DFT results

When ZnAl$_4$P$_4$S (R3m) (in the ZnGa$_4$P$_4$S lattice) is calculated with MACE-MPA-0 (machine-learned potential) (remark: without LO-TO splitting), the highest optical phonon frequency at Γ is 433 cm⁻¹.

We ran r2SCAN+D3(BJ) on HfSnO$_4$ (C2/m) (remark: without LO-TO splitting) and found that its highest optical phonon frequency at Γ is 631 cm⁻¹.